{"compound": "solid Pr(phen)(S2CNEt2)3", "system": "molecular crystal, space group P21/c, 4 formula units per primitive cell", "method": "rev-vdW-DF2", "remark": "this method missed its lab check on differences between like compounds; this functional's sublimation energies depend on the pseudopotentials", "energy of sublimation in the static-lattice approximation [kJ mol⁻¹]": 266.6, "approximate solid-to-gas enthalpy change at 298 K (static energy change − 2RT) [kJ mol⁻¹]": 261.7, "cohesive energy of the crystal relative to unrelaxed molecules [kJ mol⁻¹]": 287.8, "energy of the gas-phase optimised molecule relative to the isolated molecule in its crystal conformation [kJ mol⁻¹]": -21.2}
{"compound": "solid Cr(tmeda)(BH4)2", "system": "molecular solid, C2/c, 2 f.u. per primitive cell", "method": "r2SCAN-D4//rev-vdW-DF2", "remark": "the same calculation in rev-vdW-DF2 missed its lab check on differences between like compounds", "energy of sublimation in the static-lattice approximation [kJ mol⁻¹]": 149.3, "heat of sublimation at 298 K [kJ mol⁻¹]": 142.7, "D4 dispersion correction to the static sublimation energy [kJ mol⁻¹]": 54.5}
{"compound": "sublimation 1/2 Al2(C9H14N2)2(Me)2(s) → AlC10H17N2(g) (C9H14N2 has SMILES CC(C)(C)[N-]Cc1ccc[n-]1)", "system": "molecular solid, P21/c, 4 f.u. per primitive cell", "method": "r2SCAN+rVV10//rev-vdW-DF2", "remark": "the same calculation in rev-vdW-DF2 missed its lab check on differences between like compounds", "energy of sublimation in the static-lattice approximation [kJ mol⁻¹]": 204.5, "approximate solid-to-gas enthalpy change at 298 K (static energy change − 2RT) [kJ mol⁻¹]": 199.6}
{"compound": "solid Mn(C5H5)(C3H2F2)(CO)2 (C3H2F2 has SMILES C=C=C(F)F)", "system": "molecular crystal, space group P-1, 2 formula units per primitive cell", "method": "r2SCAN-D4//rev-vdW-DF2", "remark": "the same calculation in rev-vdW-DF2 missed its lab check on differences between like compounds", "energy of sublimation in the static-lattice approximation [kJ mol⁻¹]": 87.5, "heat of sublimation at 298 K [kJ mol⁻¹]": 82.4, "D4 dispersion correction to the static sublimation energy [kJ mol⁻¹]": 48.0}
{"compound": "solid W(C9H14N2)(CO)5 (C9H14N2 has SMILES C=CCN1[C-]=[N+](CC=C)CC1)", "system": "molecular solid, P21/c, 4 f.u. per primitive cell", "method": "r2SCAN-D4//rev-vdW-DF2", "remark": "the same calculation in rev-vdW-DF2 missed its lab check on differences between like compounds", "energy of sublimation in the static-lattice approximation [kJ mol⁻¹]": 124.5, "heat of sublimation at 298 K [kJ mol⁻¹]": 119.2, "D4 dispersion correction to the static sublimation energy [kJ mol⁻¹]": 73.8}
{"compound": "sublimation 1/2 In2(C8H15N2)2(Me)4(s) → InC10H21N2(g) (C8H15N2 has SMILES CC(C)(C)N=C1CCC[N-]1)", "system": "hypothetical P21/c molecular crystal with 4 formula units in the primitive cell, packing taken from the Al analog", "method": "rev-vdW-DF2", "remark": "this method missed its lab check on differences between like compounds; the real compound may be bridged, and far less volatile; this functional's sublimation energies depend on the pseudopotentials", "energy of sublimation in the static-lattice approximation [kJ mol⁻¹]": 106.7, "approximate solid-to-gas enthalpy change at 298 K (static energy change − 2RT) [kJ mol⁻¹]": 101.7}
{"compound": "solid Cr(C13H16)(CO)3 (C13H16 has SMILES C1=CC(Cc2ccccc2)CCC1)", "system": "molecular crystal, space group P21/c, 4 formula units per primitive cell", "method": "r2SCAN-D4//rev-vdW-DF2", "remark": "the same calculation in rev-vdW-DF2 missed its lab check on differences between like compounds", "energy of sublimation in the static-lattice approximation [kJ mol⁻¹]": 128.9, "approximate solid-to-gas enthalpy change at 298 K (static energy change − 2RT) [kJ mol⁻¹]": 123.9, "D4 dispersion correction to the static sublimation energy [kJ mol⁻¹]": 73.9}
{"compound": "solid Sc(C13H28N3)3 (C13H28N3 has SMILES CC(C)N=C([N-]C(C)C)N(C(C)C)C(C)C)", "system": "molecular crystal, space group P21/c, 4 formula units per primitive cell, hypothetical packing copied from the Ce analogue", "method": "r2SCAN-D4//rev-vdW-DF2", "remark": "the same calculation in rev-vdW-DF2 missed its lab check on differences between like compounds", "energy of sublimation in the static-lattice approximation [kJ mol⁻¹]": 150.1, "approximate solid-to-gas enthalpy change at 298 K (static energy change − 2RT) [kJ mol⁻¹]": 145.2, "D4 dispersion correction to the static sublimation energy [kJ mol⁻¹]": 118.8}
{"compound": "solid Y(C17H29)2(BH4) (C17H29 has SMILES CC(C)(C)c1cc(C(C)(C)C)[c-](C(C)(C)C)c1)", "system": "hypothetical C2/c molecular crystal with 2 formula units in the primitive cell, packing taken from the Tm analog", "method": "r2SCAN-D4//rev-vdW-DF2", "remark": "the same calculation in rev-vdW-DF2 missed its lab check on differences between like compounds", "energy of sublimation in the static-lattice approximation [kJ mol⁻¹]": 135.1, "approximate solid-to-gas enthalpy change at 298 K (static energy change − 2RT) [kJ mol⁻¹]": 130.1, "D4 dispersion correction to the static sublimation energy [kJ mol⁻¹]": 104.7}
{"compound": "solid Cr(C12H18)(CO)3 (C12H18 has SMILES Cc1c(C)c(C)c(C)c(C)c1C)", "system": "orthorhombic molecular crystal in Pbca with 8 formula units in the unit cell", "method": "rev-vdW-DF2", "remark": "this method missed its lab check on differences between like compounds; this functional's sublimation energies depend on the pseudopotentials", "energy of sublimation in the static-lattice approximation [kJ mol⁻¹]": 125.3, "heat of sublimation at 298 K [kJ mol⁻¹]": 120.5, "cohesive energy of the crystal relative to unrelaxed molecules [kJ mol⁻¹]": 128.4, "energy of the gas-phase optimised molecule relative to the isolated molecule in its crystal conformation [kJ mol⁻¹]": -3.1}
{"compound": "solid Cr(C10H10)(CO)3 (C10H10 has SMILES CC1=Cc2ccccc2C1)", "system": "molecular P212121 phase with a 4-formula-unit primitive cell", "method": "r2SCAN+rVV10//rev-vdW-DF2", "remark": "the same calculation in rev-vdW-DF2 missed its lab check on differences between like compounds", "energy of sublimation in the static-lattice approximation [kJ mol⁻¹]": 127.4, "heat of sublimation at 298 K [kJ mol⁻¹]": 121.8}
{"compound": "sublimation Cu3(C4H2F3N2)3(s) → Cu3(C4H2F3N2)3(g) (C4H2F3N2 has SMILES FC(F)(F)c1cc[n-]n1)", "system": "molecular solid, P21/c, 8 f.u. per primitive cell", "method": "r2SCAN+rVV10//rev-vdW-DF2", "remark": "the same calculation in rev-vdW-DF2 missed its lab check on differences between like compounds", "energy of sublimation in the static-lattice approximation [kJ mol⁻¹]": 198.3, "approximate solid-to-gas enthalpy change at 298 K (static energy change − 2RT) [kJ mol⁻¹]": 193.4}